First-principles data

InGaPAs [Pmm2, orthorhombic], ε_biax = +0.75% in the (001) plane by PBE -> maximum first-shell In–neighbour separation r_max 2.639 Å, (001) out-of-plane strain -0.706 %
cubic perovskite AlBiO3 [Pm-3m], at 2.5 GPa by PBE (remark: doubtful) -> directional harmonic mean hole mass ⟨1/m_h*⟩⁻¹ 1.259 m₀
corundum-type In2O3 by r²SCAN -> lowest zone-center optical phonon frequency (negative if imaginary) 127.7 cm-1, one-third of the trace of the high-frequency dielectric tensor 4.472, orientationally averaged refractive index in the long-wavelength limit 2.115 [measured: In2O3 (Ia-3): electronic permittivity 3.95, refractive index 1.95 (at 1250 nm)]
WReS3Se, sheet by LDA -> density of electronic states g(E) within roughly 0.2 eV on either side of the Fermi level 0.541 states/eV per atom
SiSSe [P3m1] by PBE0 -> calculated bandgap 2.11 eV
Ba2ZrTiO6 [P4/mmm, tetragonal], ε_biax = +0.5% in the (100) plane by PET-MAD-S 1.6 (machine-learned potential) -> volume 13.9 Å^3/atom
Sr2RuSnO6 [I4/m, tetragonal] by PBEsol (remark: not the ground state) -> net magnetic moment μ 0.20 Bohr magnetons per atom
MgSiAs2 [P3m1, trigonal] by PET-OMat-S (machine-learned potential) (remark: without LO-TO splitting) -> top zone-centre optical mode 403 cm-1